Computed values

Formula; Symmetry; Case; Functional; Remark; Result
NiAs-type nickel bismuthide; P6₃/mmc; -; r²SCAN; -; "Drude plasma frequency 6.4 eV; rms Fermi velocity 0.68 ×10⁶ m/s; ħω_ln 11 meV; λ-weighted rms phonon frequency √⟨ω²⟩ 14 meV; λ⟨(ħω)²⟩ 68 meV²; energy below which phonons contribute 50% of the EPC constant λ 12 meV"
CaCuP; P6₃/mmc; mobile electrons; HSE06 with spin–orbit coupling; -; "max. power factor/τ (T = 300 K) 25 ×10¹⁰ W/(m K² s); max. power factor/τ (T = 600 K) 67 ×10¹⁰ W/(m K² s); max. power factor/τ (T = 900 K) 110 ×10¹⁰ W/(m K² s)"
MgGe₂O₅; C2/c; hole-type charge carriers; r2SCAN with spin–orbit coupling; -; "Seebeck coefficient (1e+18 cm⁻³ doping, 900 K) 826 μV/K; Seebeck coefficient (1e+19 cm⁻³ doping, 900 K) 628 μV/K; Seebeck coefficient (1e+20 cm⁻³ doping, 900 K) 430 μV/K; Seebeck coefficient (1e+21 cm⁻³ doping, 900 K) 233 μV/K"
Rb₆Au₂I₃Br; C2/m; -; r2SCAN+rVV10; -; "E_hull 44 meV/atom; E_coh 2.77 eV atom⁻¹; D_calc 4.27 g/cc; formation energy with SOC -1.198 eV atom⁻¹"
marcasite-type ruthenium diantimonide; -; -; HSE06 with spin–orbit coupling; -; "undoped conductivity σ along lattice vector c divided by scattering time τ at 300 K 0.00011 ×10¹⁸ per Ω m s; undoped conductivity σ along lattice vector c divided by scattering time τ at 600 K 0.049 ×10¹⁸ per Ω m s; undoped conductivity σ along lattice vector c divided by scattering time τ at 900 K 0.55 ×10¹⁸ per Ω m s"
Mg4Te3S; Pmm2; at 300 K; r2SCAN+rVV10; -; "cubic anharmonicity of the forces at classical thermal amplitudes as a percentage of the harmonic term 22; percentage contribution of four-phonon processes to the scattering of heat-carrying phonons 14; percentage of lattice thermal conductivity from wave-like tunnelling 1"
BaCaCuO₃; C2/m; -; r²SCAN; without LO-TO splitting; highest phonon wavenumber at q = 0 (without LO–TO splitting) 531 cm⁻¹
Hf2RuPdSb2; I-42d; -; HSE06 with spin–orbit coupling; -; "ni at 600 K 2e+15 cm⁻³; ni at 900 K 1.6e+17 cm⁻³"